DFT results

SrPtSn2Si (I4mm) / r2SCAN / bulk modulus 79 GPa